zinc-blende silicon carbide, substitutional aluminum on the carbon site by HSE06 (remark: not checked against measurements) -> photoluminescence linewidth at 300 K for recombination of a valence-band hole with the defect in charge state -1 0.42 eV
fcc Ir Σ3(111)[1-10] symmetrical tilt grain boundary with S solute, area per solute atom of 0.77 nm² by RPBE (remark: only its sign in r2SCAN was checked against measurements) -> Δ(2γ_int) per solute atom in the Rice-Wang model, solute in the as-cleaved position (negative = embrittling) -2.87 eV
perovskite RbTaO3, stress-free, space group Amm2, pseudocubic axes a ≤ b ≤ c by r²SCAN+rVV10 (remark: not checked against measurements; functionals disagree on whether it's polar; the cell is polar, so this may be a frozen ferroelectric's response; one mode may be slightly unstable; the soft mode is very sensitive to the pseudopotentials) -> ionic dipole moment per unit volume from formal charges 12.6 μC/cm²
OH-terminated amorphous SiO2 (4.1 OH nm⁻²), MoO2Cl2 adsorbed on a full inhibitor layer of hexamethyldisilazane (bound by SiMe3(NHSiMe3) + H* → SiC3H9* + SiC3H11N; 2.8 per nm²), 1.45 nm² supercell by transition-state theory on optB88-vdW//r²SCAN+rVV10 (remark: not checked against measurements; one patch of a glass that a learned potential made; the slab has a lower form; with estimated vibrations) -> log10(k_des/s⁻¹) for molecular desorption at 250 °C 12.6